First-principles data

formula  space group  case  functional  result
monoclinic CuLi5O4  C2/m  -  evGW@r2SCAN  theoretical direct band gap 4.925 eV
cubic AlRhRuTi  F-43m  -  r²SCAN  enthalpy of formation -1.1 eV atom⁻¹
Cd2Ge2AsP3  C2  +1% uniaxial strain along [100]  GGA-PBEsol  theoretical direct band gap 0.506 eV
tetragonal PtTa  P4/nmm  -  PET-OMat-S (machine-learned potential)  bulk elastic modulus 226 GPa